compound, system, functional, remark, thermochemical threshold at 0 K [eV]
gas-phase dissociative electron attachment e⁻ + GeMe3(SiCl3) → GeMe3⁻ + SiCl3, -, PBE0-D3(BJ)//ωB97X-D3(BJ), not checked against measurements, 2.18
gas-phase dissociative electron attachment e⁻ + GeMe2I2 → GeMe2I⁻ + I, -, B2GP-PLYP-D3(BJ)//ωB97X-D3(BJ), not checked against measurements, 0.78
electron-induced heterolytic cleavage TaCl3Br2 → TaCl3Br⁺ + Br⁻ in the gas phase, -, B2GP-PLYP-D3(BJ)//ωB97X-D3(BJ), not checked against measurements, 6.80
"dissociative electron ionisation of an isolated BS molecule into B⁺, neutral S and 2 outgoing electrons", -, CCSD(T)//ωB97X-D3(BJ), not checked against measurements, 13.87
gas-phase dissociative electron attachment e⁻ + Zr(MeCp)(OMe) → Zr(OMe) + MeCp⁻, -, ωB97M-V//ωB97X-D3(BJ), not checked against measurements, 2.74
electron-induced heterolytic cleavage RuH2(PF3)3 → RuH(PF3)3⁺ + H⁻ in the gas phase, -, PBE0-D3(BJ)//ωB97X-D3(BJ), not checked against measurements, 9.65
WF⁻ formation through loss of neutral NH2 in DEA to gaseous WF(NH2), -, r2SCAN-D4//ωB97X-D3(BJ), not checked against measurements; a ground state's spin is unsure, 3.04
the gas-phase dissociative ionization e⁻ + InEt2(hmds) → InEt2⁺ + hmds + 2 e⁻, hmds: bis(trimethylsilyl)amido, B2GP-PLYP-D3(BJ)//ωB97X-D3(BJ), not checked against measurements, 9.44